Calculated properties

| Crystal | Symmetry | Case | Functional | Remark | Result |
|---|---|---|---|---|---|
| Br2I2SeW | P1 | - | r2SCAN+rVV10 | doubtful | hole effective mass (harmonic mean over directions) 1.467 m₀ |
| NaO2I | C2/c | - | HSE06 | doubtful | hole effective mass (harmonic mean over directions) 3.230 m₀ |
| CH4N2O | P21212 | at 0.5 GPa | AK13 | doubtful | hole effective mass (harmonic mean over directions) 3.780 m₀ |
| BaBrO6Rh | P312 | - | PBEsol | - | hole effective mass (harmonic mean over directions) 1.450 m₀; modulus of rigidity (Hill average) 41.49 GPa; VRH Young's modulus 108.8 GPa; elastic stiffness constant C11 192.0 GPa; elastic stiffness constant C12 91.50 GPa |
| Al3O7V | R3m | - | PBEsol | - | hole effective mass (harmonic mean over directions) 2.008 m₀ |
| Ca2ZnS3 | P-3m1 | - | BLYP | - | hole effective mass (harmonic mean over directions) 0.590 m₀; elastic stiffness constant C11 74.13 GPa; elastic stiffness constant C12 64.73 GPa; elastic stiffness constant C13 33.28 GPa; elastic stiffness constant C33 107.4 GPa |
| SSeY | Cm | - | SCAN+rVV10 | - | hole effective mass (harmonic mean over directions) 0.881 m₀ |
| Ag3P11 | Cm | -4.5% biaxial strain in the (001) plane, other dimensions held | SCAN | - | hole effective mass (harmonic mean over directions) 0.316 m₀ |
| Pb4GeS2Se3 | R-3m | - | r2SCAN | doubtful | hole effective mass (harmonic mean over directions) 0.125 m₀ |
| Al2Cu3ScSe6 | C2 | - | r2SCAN+D3(BJ) | - | hole effective mass (harmonic mean over directions) 0.626 m₀ |
| Br8C10 | P2_1/c | - | r2SCAN+D3(BJ)-ATM | - | hole effective mass (harmonic mean over directions) 1.824 m₀ |
| C14H6Mn2O6 | P-1 | - | HSE06+D3 | doubtful | hole effective mass (harmonic mean over directions) 7.552 m₀ |
| Pb5CdSeTe5 | P3m1 | - | PBEsol | - | hole effective mass (harmonic mean over directions) 0.185 m₀ |
| CaO3Ti | Amm2 | - | r2SCAN | - | hole effective mass (harmonic mean over directions) 1.258 m₀ |
| AuIO2Sr2 | R-3m | - | PBEsol | doubtful | hole effective mass (harmonic mean over directions) 5.980 m₀ |
| AgGaS3Zn | Cm | +2% biaxial strain in the (001) plane, other dimensions held | PBEsol | doubtful | hole effective mass (harmonic mean over directions) 1.110 m₀ |